Simulation summary

PET-MAD-S 1.6 (machine-learned potential) predicts that RbZnSb (P-6m2) has an elastic constant C44 of 11.93 GPa, a ν (Hill average) of 0.211, a longitudinal wave speed c_L in a polycrystal of 3.417 km s⁻¹, an isotropic aggregate V_S of 2.067 km s⁻¹ and a Debye temperature from elastic constants of 211.2 K.
DFT (PBEsol) gives MgZnAl (F-43m) an elastic constant C44 of 36.47 GPa, a Drude plasma energy ħω_p averaged over directions of 7.242 eV, a direction-averaged ρλ of 10.27 10⁻¹⁶ Ω m², a ν (Hill average) of 0.260, a longitudinal wave speed c_L in a polycrystal of 5.560 km s⁻¹ and an isotropic aggregate V_S of 3.165 km s⁻¹.
PET-OMAD-S (machine-learned potential) predicts that SnGe4Si (P3m1) has an elastic constant C44 of 27.23 GPa, a ν (Hill average) of 0.278, an empirically predicted hardness H_V of 4.832 GPa, a longitudinal wave speed c_L in a polycrystal of 4.548 km s⁻¹, an isotropic aggregate V_S of 2.524 km s⁻¹ and a Debye temperature from elastic constants of 289.8 K.
PET-OMAD-S (machine-learned potential) gives MgNbSb (P4/nmm) (remark: doubtful: the cell is unstable against strain in DFT) an elastic constant C44 of 33.95 GPa and a ν (Hill average) of 0.368.
PET-OMat-S (machine-learned potential) gives Ca2CuNiGe2 (P-4m2) an elastic constant C44 of 31.08 GPa, a ν (Hill average) of 0.273, a longitudinal wave speed c_L in a polycrystal of 4.535 km s⁻¹, an isotropic aggregate V_S of 2.532 km s⁻¹ and a Debye temperature from elastic constants of 309.9 K.
PET-OMAD-S (machine-learned potential) gives Sc2PdSi2 (P4/mbm) an elastic constant C44 of 88.56 GPa, a ν (Hill average) of 0.231, a longitudinal wave speed c_L in a polycrystal of 6.475 km s⁻¹, an isotropic aggregate V_S of 3.829 km s⁻¹ and a Debye temperature from elastic constants of 495.9 K.
PET-MAD-S 1.6 (machine-learned potential) predicts that BeZn5S4Te2 (P3m1) has an elastic constant C44 of 28.86 GPa, a ν (Hill average) of 0.283, a longitudinal wave speed c_L in a polycrystal of 4.869 km s⁻¹, an isotropic aggregate V_S of 2.679 km s⁻¹ and a Debye temperature from elastic constants of 319.8 K.
SevenNet-0+D3(BJ) (machine-learned potential) gives Zn2SiO4 (I-42m) an elastic constant C44 of 46.76 GPa, a ν (Hill average) of 0.355, a longitudinal wave speed c_L in a polycrystal of 5.650 km s⁻¹, an isotropic aggregate V_S of 2.679 km s⁻¹ and a Debye temperature from elastic constants of 385.8 K. As measured, Zn2SiO4 (willemite, R-3) has a Debye temperature of 815 K (298 K, calorimetric, effective value from heat capacity at room temperature).
GFN1-xTB (tight binding) gives Al4InP4Sb (I-4) an elastic constant C44 of 39.67 GPa, a largest normal-mode wavenumber at the simulation cell's Brillouin-zone center of 427.1 cm^-1, an enthalpy of mixing ΔH_mix from the I-4 end members In5P4Sb and Al5P4Sb of -171.5 meV atom⁻¹, a ν (Hill average) of 0.320, an empirically predicted hardness H_V of 4.508 GPa and a longitudinal wave speed c_L in a polycrystal of 5.732 km s⁻¹.
DFT (PBEsol) gives CsRbIn2O4 (I-4) an elastic constant C44 of 21.23 GPa, a largest normal-mode wavenumber at the simulation cell's Brillouin-zone center of 647.5 cm^-1, a ν (Hill average) of 0.349, a longitudinal wave speed c_L in a polycrystal of 3.554 km s⁻¹, an isotropic aggregate V_S of 1.710 km s⁻¹ and a Debye temperature from elastic constants of 211.5 K.
PET-OMat-S (machine-learned potential) predicts that EuAg3Ga (I4mm) (remark: doubtful: it relaxed to a cell whose proportions differ from the given one's by over 8%) has an elastic constant C44 of 17.33 GPa, a ν (Hill average) of 0.402, a longitudinal wave speed c_L in a polycrystal of 2.953 km s⁻¹, an isotropic aggregate V_S of 1.197 km s⁻¹ and a Debye temperature from elastic constants of 143.0 K.
PET-OMAD-S (machine-learned potential) predicts that YZrGe (P4/nmm) has an elastic constant C44 of 47.60 GPa, a ν (Hill average) of 0.281, a longitudinal wave speed c_L in a polycrystal of 4.622 km s⁻¹, an isotropic aggregate V_S of 2.550 km s⁻¹ and a Debye temperature from elastic constants of 300.6 K.
PET-OMat-S+D3(BJ) (machine-learned potential) predicts that CsNaHgSe2 (I-4m2) has an elastic constant C44 of 10.66 GPa, a ν (Hill average) of 0.260, a longitudinal wave speed c_L in a polycrystal of 2.589 km s⁻¹, an isotropic aggregate V_S of 1.475 km s⁻¹ and a Debye temperature from elastic constants of 157.1 K.
DFT (PBEsol) gives NbMoNiAl (F-43m) an elastic constant C44 of 66.45 GPa, a ν (Hill average) of 0.353, a longitudinal wave speed c_L in a polycrystal of 5.902 km s⁻¹, an isotropic aggregate V_S of 2.815 km s⁻¹ and a Debye temperature from elastic constants of 386.9 K.
PET-OMAD-S (machine-learned potential) predicts that Ru2InSn (P4/mmm) has an elastic constant C44 of 84.37 GPa, a ν (Hill average) of 0.295, a longitudinal wave speed c_L in a polycrystal of 5.061 km s⁻¹, an isotropic aggregate V_S of 2.728 km s⁻¹ and a Debye temperature from elastic constants of 358.5 K.
PET-OMAD-S (machine-learned potential) gives Y2VSbO8 (I-4m2) an elastic constant C44 of 44.39 GPa, a ν (Hill average) of 0.332, a longitudinal wave speed c_L in a polycrystal of 6.398 km s⁻¹, an isotropic aggregate V_S of 3.210 km s⁻¹ and a Debye temperature from elastic constants of 446.2 K.
SevenNet-0 (machine-learned potential) predicts that Ca5Sb2OTe (P4/mmm) has an elastic constant C44 of 18.23 GPa, a ν (Hill average) of 0.294, a longitudinal wave speed c_L in a polycrystal of 4.245 km s⁻¹, an isotropic aggregate V_S of 2.295 km s⁻¹ and a Debye temperature from elastic constants of 251.9 K.
PET-OMat-S (machine-learned potential) gives TiTa2Mn3 (P4/mmm) an elastic constant C44 of 65.02 GPa, a ν (Hill average) of 0.313, a longitudinal wave speed c_L in a polycrystal of 5.325 km s⁻¹, an isotropic aggregate V_S of 2.777 km s⁻¹ and a Debye temperature from elastic constants of 383.9 K.
PET-OMat-S (machine-learned potential) gives Sc2AlGaN4 (R3m) an elastic constant C44 of 107.9 GPa, a ν (Hill average) of 0.247, a longitudinal wave speed c_L in a polycrystal of 8.683 km s⁻¹, an isotropic aggregate V_S of 5.035 km s⁻¹ and a Debye temperature from elastic constants of 764.1 K.
MACE-MPA-0 (machine-learned potential) gives ScZrCuZn (P4mm) an elastic constant C44 of 56.89 GPa, a ν (Hill average) of 0.293, a longitudinal wave speed c_L in a polycrystal of 4.743 km s⁻¹, an isotropic aggregate V_S of 2.564 km s⁻¹ and a Debye temperature from elastic constants of 325.8 K.
PET-OMAD-S (machine-learned potential) gives SnGe2Si2 (R3m) an elastic constant C44 of 31.08 GPa, a ν (Hill average) of 0.268, an empirically predicted hardness H_V of 5.320 GPa, a longitudinal wave speed c_L in a polycrystal of 4.986 km s⁻¹, an isotropic aggregate V_S of 2.806 km s⁻¹ and a Debye temperature from elastic constants of 323.3 K.
PET-MAD-S 1.6 (machine-learned potential) predicts that Mg3ZnSe4 (R-3m) has an elastic constant C44 of 34.89 GPa, a ν (Hill average) of 0.272, a longitudinal wave speed c_L in a polycrystal of 5.018 km s⁻¹, an isotropic aggregate V_S of 2.810 km s⁻¹ and a Debye temperature from elastic constants of 342.3 K.
PET-OMat-S (machine-learned potential) gives La2CoSn (R3m) an elastic constant C44 of 23.49 GPa, a ν (Hill average) of 0.280, a longitudinal wave speed c_L in a polycrystal of 2.649 km s⁻¹, an isotropic aggregate V_S of 1.464 km s⁻¹ and a Debye temperature from elastic constants of 163.4 K.
GFN1-xTB (tight binding) predicts that In2Al3P5 (I-4m2) has an elastic constant C44 of 38.18 GPa, a ν (Hill average) of 0.314, an empirically predicted hardness H_V of 4.512 GPa, a longitudinal wave speed c_L in a polycrystal of 5.774 km s⁻¹, an isotropic aggregate V_S of 3.007 km s⁻¹ and a Debye temperature from elastic constants of 350.3 K.